Formula & Case & Functional & Remark & Result \\
\hline
amorphous SiO2 of low density & one H2O molecule, at one cell's bottleneck, in a ring of 9 Si and 9 O atoms, centred 2.33 Å from the nearest atom of the undisturbed glass, closest contact H to O 1.86 Å & r2SCAN+rVV10 & not checked against measurements; the glass is a bond-switching model & activation energy for permeation, from the gas phase to the top of the easiest path through the glass -0.03 eV; diffusion barrier (highest point on the lowest-barrier path through the glass, relative to the lowest-energy site) 0.45 eV; ZPVE contribution to the permeation energy barrier 0.09 eV \\
amorphous Si₄₂C₁₀O₆₄ cell representing H-free SiOC with 9 at.% C & one NH3 molecule, bottleneck in one glass model, ring made of 9 Si, 2 C and 7 O atoms, centred 1.71 Å from the nearest unperturbed host atom, closest guest–host contact N–Si at 1.90 Å & PBE0-D3(BJ) on r2SCAN+rVV10 geometries & not checked against measurements; the glass is a bond-switching model; for the intact gas, which may also react with the glass & activation energy for permeation, from the gas phase to the top of the easiest path through the glass 0.33 eV; diffusion barrier (highest point on the lowest-barrier path through the glass, relative to the lowest-energy site) 1.66 eV \\
phosphosilicate glass (PSG) with P:Si = 1:8 (Si₃₂P₄O₇₄ model) & one Kr atom, closest guest–host pair Kr···O at 2.73 Å, in one cell's bottleneck, bounded by a ring of 9 Si plus 9 O and centred 1.37 Å from the nearest atom of the glass without the guest & r2SCAN on r2SCAN+rVV10 geometries & not checked against measurements; the glass is a bond-switching model & activation energy for permeation, from the gas phase to the top of the easiest path through the glass 1.82 eV; diffusion barrier (highest point on the lowest-barrier path through the glass, relative to the lowest-energy site) 1.87 eV \\
organosilicate glass (SiCOH) with CH2 as a quarter of its bridges (modelled as Si32C16O48H32) & one NO molecule & PBE0-D3(BJ) on r2SCAN+rVV10 geometries & not checked against measurements; the glass is a bond-switching model; the search can miss sites where the gas takes an electron or reacts & activation energy for permeation, from the gas phase to the top of the easiest path through the glass (median of 5 cells) 0.46 eV \\
amorphous SiO2 with one OH group to six Si (modelled as Si36O75H6) & one N2 molecule, at one cell's bottleneck, in a ring of 7 Si and 7 O atoms, centred 2.06 Å from the nearest atom of the undisturbed glass, closest contact N to H 2.26 Å & r2SCAN+rVV10 & not checked against measurements; the glass is a bond-switching model & activation energy for permeation, from the gas phase to the top of the easiest path through the glass 1.42 eV; diffusion barrier (highest point on the lowest-barrier path through the glass, relative to the lowest-energy site) 1.72 eV; ZPVE contribution to the permeation energy barrier 0.06 eV \\
porous low-k organosilicate glass (SiCOH) with two methyl groups per three Si atoms (simulated as Si₂₇C₁₈O₄₅H₅₄) & one CH4 molecule, at the bottleneck of one simulation cell, centered 2.71 Å from the nearest atom of the unperturbed glass, shortest guest–host contact H···H 2.41 Å & PBE0-D3(BJ) on r2SCAN+rVV10 geometries & not checked against measurements; the glass is a bond-switching model; the gas only turns or shifts at the saddle; one of the path's saddles is unconfirmed, so the barrier may be too low; a lower path may be missing & activation energy for permeation, from the gas phase to the top of the easiest path through the glass -0.14 eV; diffusion barrier (highest point on the lowest-barrier path through the glass, relative to the lowest-energy site) 0.12 eV \\
organosilicate glass (SiCOH) with one methyl group to each Si (modelled as Si22C22O33H66) & one N2 molecule, at one cell's bottleneck, centred 1.95 Å from the nearest atom of the undisturbed glass, closest contact N to H 2.54 Å & r2SCAN on r2SCAN+rVV10 geometries & not checked against measurements; the glass is a bond-switching model; the top is approximate, as no saddle converged & activation energy for permeation, from the gas phase to the top of the easiest path through the glass 0.27 eV; diffusion barrier (highest point on the lowest-barrier path through the glass, relative to the lowest-energy site) 0.28 eV \\
borophosphosilicate glass (Si₂₈B₆P₄O₇₅, B:P:Si = 3:2:14) & one Cl2 molecule, at one supercell's bottleneck, ringed by 8 Si, 1 P and 9 O atoms and centred 2.29 Å from the nearest atom of the empty host, with a closest Cl–O contact of 2.68 Å & PBE0-D3(BJ) on r2SCAN+rVV10 geometries & not checked against measurements; the glass is a bond-switching model; bonds of the glass change; a lower path may be missing & activation energy for permeation, from the gas phase to the top of the easiest path through the glass 2.06 eV; diffusion barrier (highest point on the lowest-barrier path through the glass, relative to the lowest-energy site) 2.61 eV \\
amorphous Al2O3 & one He atom, at one cell's bottleneck, in a ring of 5 Al and 5 O atoms, centred 1.58 Å from the nearest atom of the undisturbed glass, closest contact He to Al 1.74 Å & r2SCAN on r2SCAN+rVV10 geometries & not checked against measurements; a learned potential made the glass; bonds of the glass change & activation energy for permeation, from the gas phase to the top of the easiest path through the glass 1.98 eV; diffusion barrier (highest point on the lowest-barrier path through the glass, relative to the lowest-energy site) 1.80 eV \\
F-doped silicon oxide (SiOF) with 7 at.% F (amorphous Si₃₆F₈O₆₈ model) & one N2 molecule, closest guest–host pair N···O at 2.73 Å, in one cell's bottleneck, bounded by a ring of 8 Si plus 8 O and centred 2.42 Å from the nearest atom of the glass without the guest & r2SCAN on r2SCAN+rVV10 geometries & not checked against measurements; the glass is a bond-switching model & activation energy for permeation, from the gas phase to the top of the easiest path through the glass 0.54 eV; diffusion barrier (highest point on the lowest-barrier path through the glass, relative to the lowest-energy site) 0.61 eV \\
amorphous SiC:H dielectric whose H atomic fraction is 42% (represented by Si₄₀C₄₄H₆₀) & one Kr atom, one cell's bottleneck, 9 Si/9 C ring, center 1.42 Å from nearest undisplaced glass atom, min. contact Kr–H 2.16 Å & r2SCAN on r2SCAN+rVV10 geometries & not checked against measurements; the glass is a bond-switching model & activation energy for permeation, from the gas phase to the top of the easiest path through the glass 3.07 eV; diffusion barrier (highest point on the lowest-barrier path through the glass, relative to the lowest-energy site) 3.15 eV \\
hydrogenated a-SiCN containing 21 atom % H (Si₄₆N₃₂C₂₆H₂₈ supercell) & one He atom, at the limiting constriction of one cell, ringed by 6 Si, 4 C and 2 N atoms, centre 1.35 Å from the nearest atom of the unperturbed matrix, nearest contact He–H at 1.80 Å & r2SCAN on r2SCAN+rVV10 geometries & not checked against measurements; the glass is a bond-switching model & activation energy for permeation, from the gas phase to the top of the easiest path through the glass 1.32 eV; diffusion barrier (highest point on the lowest-barrier path through the glass, relative to the lowest-energy site) 1.31 eV \\